| Formula | Case | Method | Remark | ΔEB(O 1s, initial state) with respect to the pristine-film O average [eV] | Change in the atom's initial-state O 1s binding energy on introducing the defect [eV] |
|---|---|---|---|---|---|
| a-InGaZnO4 model prepared by cooling at 270 K/ps | O atom (bonded to 1 In and 2 Ga; 3.11 Å from the defect) at an O vacancy (charge 0; the missing O was bonded to 2 In, 1 Ga and 1 Zn; nearest metals Ga at 1.5 Å, Zn at 2.2 Å, In at 2.3 Å, In at 2.8 Å and Ga at 3.3 Å) | r2SCAN meta-GGA | not checked against measurements; a learned potential made the glass; with the core hole its sign may differ | -0.12 | -0.29 |